r²SCAN predicts that a-Ca0.59Zr0.2Mg0.16P0.05 (remark: a learned potential made the glass; the alloy has partly unmixed; this method failed its lab check) has a total thermal conductivity (T = 600 K) of 10.7 W/m-K.